Within r²SCAN, La_Si–V_Si defect complex in lanthanum disilicide (LaSi₂) (I4₁/amd) (remark: not checked against measurements; uses lower magnetic states in which it wasn't relaxed) is found to have a migration volume in the basal plane of 16.5 Å3, a Vineyard prefactor of the jump rate, basal-plane hop of 6.8 THz and a magnitude of the imaginary frequency at the saddle point for basal-plane migration of 1.4 THz.

Hf on Si's site paired with one Si vacancy in HfSi2 (Cmcm) was studied in r²SCAN (remark: not checked against measurements; the path runs obliquely to this direction), where its ΔV_m along a equals 3.3 Å3, its effective attempt frequency ν* from the Vineyard formula, a direction equals 14 THz and its absolute value of the saddle-point imaginary phonon frequency for diffusion along a equals 0.8 THz.